{"formula": "Sr₂Ni₄Mg₃Zn₃", "sg": "P2/m, No. 10", "xc": "OFR2", "E_form [eV/atom]": -0.14}
{"formula": "SnZnSe₂", "sg": "P6₃mc, No. 186", "xc": "HSE06", "CBM effective mass [m_e]": 0.38}
{"formula": "La₂GaTe", "sg": "R-3m, No. 166", "xc": "PBEsol", "E_form [eV/atom]": -0.99}
{"formula": "Ba₂CuNi₃P₈", "sg": "P-4m2, No. 115", "case": "uniaxial strain ε = -1.2% along [110]", "xc": "r²SCAN", "unit-cell parameter a [Å]": 6.519, "cell parameter along the c axis [Å]": 5.837, "D_calc [g/cm3]": 5.101, "mean distance to the closest neighbouring atom [Å]": 2.362, "minimum first-shell distance around Cu [Å]": 2.289, "distance from copper to the furthest atom in its first coordination sphere [Å]": 2.289}
{"formula": "stannic sulfide (SnS₂)", "sg": "P2₁/c, No. 14", "measured": "SnS2 (P-3m1): density 4.6 g/cm³", "xc": "r²SCAN", "D_calc [g/cm3]": 3.467, "mean distance to the closest neighbouring atom [Å]": 2.415, "unit-cell parameter a [Å]": 8.235, "b-axis lattice constant [Å]": 8.954, "cell parameter along the c axis [Å]": 14.78, "conventional unit-cell parameter β [°]": 105.4}
{"formula": "Cr₃Al", "sg": "Pm-3n, No. 223", "xc": "LAK", "V/N [Å3/atom]": 12.2}
{"formula": "BaSrZrTiO₆", "sg": "F-43m, No. 216", "xc": "r²SCAN", "CBM effective mass [m_e]": 0.65}
{"formula": "manganese aluminum (MnAl)", "sg": "P4/mmm, No. 123", "case": "spiral order, spins rotating in 120° steps", "measured": "MnAl (τ, P4/mmm): ordered moment 1.94 μB (for Mn)", "xc": "WC", "density of electronic states g(E) within roughly 0.4 eV on either side of the Fermi level [states/eV per atom]": 0.891, "largest on-site spin moment [μ_B]": 2.286, "ΔE vs. the calculation with initially parallel spins [meV per Mn atom]": 146.0}